Simulation summary

| Crystal | Symmetry | System | Functional | Remark | Isotropic ²⁹Si hyperfine coupling a [MHz] | Axial ²⁹Si hyperfine coupling b (A∥ = a + 2b) [MHz] |
|---|---|---|---|---|---|---|
| diamond cubic Si | Fd-3m | In on Si's site next to interstitial Co, charge 0, spin 1, about C3v symmetry, nucleus: Si with 3 Si at 2.33 to 2.34 Å, 1 In at 2.59 Å and 1 Co at 2.80 Å, 2.8 Å from the atom with the most spin, mean of 3 alike | r2SCAN on HSE06 geometries | the isotropic part lacks core polarization | -19.3 | -1.83 |
| 3C-SiC | F-43m | Ru on Si's site, 3C polytype, charge +1, spin 1/2, about D2d symmetry, nucleus: Si with 4 C at 1.88 to 1.89 Å, 6.17 Å from the atom with the most spin, mean of 4 alike | HSE06 hybrid DFT | the isotropic part lacks core polarization | -1.65 | -0.32 |